Computed values

When a neutral Sr vacancy (V_Sr) in Dion–Jacobson layered perovskite Nb3Sr2CsO10 (32-atom cell) is calculated with r2SCAN (remark: doubtful), the net spin magnetisation per cell is 2 μ_B.

We ran r2SCAN+rVV10 on a (11-20)-oriented surface of Al6NiCo (R3m) (5.5 Å film) (remark: doubtful: it includes the strain energy of another functional's geometry) and found that its surface energy is 1.40 J/m2.

When Pt substituting for Cu (site 1 of 2) in Cu3SbS4 (Pmn21) (1 in 12) is calculated with HSE06, the DOS near EF (about ±0.4 eV) is 0.136 states/eV per atom.

When a substitutional Ag impurity at the Ti site (Ag_Ti) (site 5 of 5) in ordered Zr0.375Ti0.625Si (Pm) (20% Ag) is calculated with PBEsol, the DOS near EF (about ±0.4 eV) is 0.524 states/eV per atom.

We ran PBEsol on a substitutional As impurity at the Te site (As_Te) (next to 3 Mg and 1 Zn) in Zn2MgSeTe2 (P3m1) (1 in 18) and found that its calculated widest band gap in the vicinity of the Fermi level is 0.400 eV and its calculated highest occupied to lowest unoccupied eigenvalue gap is 0.000 eV.

We ran PBEsol on the (100) surface of LaIrGa3 (I4mm) (6.4 Å film) and found that its calculated bandgap is 0.00 eV.

We ran PBEsol on neutral antisite Ni on the Cu sublattice (Ni_Cu) (next to 4 Al and 8 Cu) in Al2Cu5Ni (P4/mmm) (32-atom cell) and found that its DOS near EF (about ±0.4 eV) is 0.393 states/eV per atom.

We ran mBEEF on a substitutional Mn impurity at the B site (Mn_B) in zinc blende boron nitride (1 in 27) (remark: doubtful: differences from other cells or methods may come from unequal k-meshes, smearings or other settings) and found that its max. atomic spin moment ms is 3.509 μ_B.